First-principles data

Task: estimate the DFT (r2SCAN) result for an O atom (bonded to 2 In and 1 Ga; 3.34 Å from the defect) at interstitial H (charge -1; as a hydroxyl; nearest metals Zn at 2.3 Å, In at 2.6 Å, Zn at 2.9 Å, In at 2.9 Å and Ga at 2.9 Å) in InGaZnO4 (amorphous, low density, 5.53 g/cm³) (remark: not checked against measurements; a learned potential made the glass; metals trap two of the electrons, and in HSE06 such forms are almost never as stable as charge +1; without the cell's charged background, about 0.2 eV higher per unit of positive charge; with the core hole its sign may differ).
Answer: O 1s BE shift (initial state only) vs. mean O BE of the defect-free film -0.01 eV and O 1s binding energy shift in the initial-state approximation, relative to the same atom without the defect -0.10 eV